Computed values

HgCd3Te4 (#42), -0.75% uniaxial strain parallel to [110] | DFT-PBEsol (remark: doubtful: it relaxed to a cell whose proportions differ from the given one's by over 8%) | hole effective mass (harmonic mean over directions) 0.070 m_0 | E(ε) − E(0) 0.289 meV/atom | uniaxial stress σ (positive in tension) -0.304 GPa
3R-MoSe2 (R3m) | rev-vdW-DF2 | hole effective mass (harmonic mean over directions) 0.973 m_0 [measured: MoSe2 (phase not stated): hole mass = 0.67 m_e (monolayer, spin-resolved, lighter of two spin-split valence bands)]
Ag2MgI4 (Cmmm) | optB88-vdW (remark: doubtful) | hole effective mass (harmonic mean over directions) 0.393 m_0
Zn3SeTe2 (#21), (001) in-plane biaxial strain of +1.5%, no out-of-plane cell relaxation | DFT-PBEsol (remark: doubtful) | hole effective mass (harmonic mean over directions) 0.335 m_0
LaKS2 (#166) | DFT-r2SCAN | hole effective mass (harmonic mean over directions) 0.834 m_0 | arithmetic mean of the Voigt and Reuss shear moduli 24.57 GPa | isotropic Young's modulus in the Voigt–Reuss–Hill (VRH) scheme 61.22 GPa | elastic tensor component C11 85.58 GPa | elastic tensor component C12 25.78 GPa
Nb2GaScO8 (#2), biaxially strained by +1.5% in the (010) plane | DFT-PBEsol (remark: doubtful) | hole effective mass (harmonic mean over directions) 2.210 m_0
SnTi2HfS8 (#156), at a pressure of 3 GPa | r2SCAN+D3(BJ) | hole effective mass (harmonic mean over directions) 0.741 m_0
cubic perovskite GaLaO3 | vdW-DF (remark: doubtful) | hole effective mass (harmonic mean over directions) 1.003 m_0
Na2Se (#224) | DFT-r2SCAN (remark: doubtful) | hole effective mass (harmonic mean over directions) 1.227 m_0
CaSrO4 (C2/m), at 12 GPa | DFT (LDA) | hole effective mass (harmonic mean over directions) 1.980 m_0
GeH3Cl (#36), biaxially strained by -1% in the (001) plane | DFT (LDA) (remark: doubtful) | hole effective mass (harmonic mean over directions) 1.533 m_0
In4Ga2AlP7 (R3m), +0.5% uniaxial strain along [1-100] | DFT-PBEsol | hole effective mass (harmonic mean over directions) 0.184 m_0 | E(ε) − E(0) 0.169 meV/atom | uniaxial stress σ (positive in tension) 0.501 GPa